Simulation summary

Task: estimate the r2SCAN-L result for the ScNbRuRh(110) surface (F-43m, #216) (13.4-Å-thick slab) (remark: doubtful).
Answer: DOS within ~0.2 eV of E_F 0.770 states/eV per atom